| formula | system | functional | principal ¹³C hyperfine value (smallest in size) [MHz] | principal ¹³C hyperfine value (middle in size) [MHz] | principal ¹³C hyperfine value (largest in size) [MHz] | core-polarization part of the isotropic ¹³C hyperfine coupling [MHz] |
|---|---|---|---|---|---|---|
| 4H-silicon carbide | phosphorus–scandium complex (P_C–Sc_Si), 4H polytype, charge +1, spin 1/2, on the quasi-cubic site of C and the quasi-cubic site of Si, about Cs symmetry, nucleus: C with 3 Si at 1.86 to 1.91 Å and 1 Sc at 2.14 Å, with the most spin | hybrid DFT (HSE06) | 10.3 | 10.6 | 175 | -63.2 |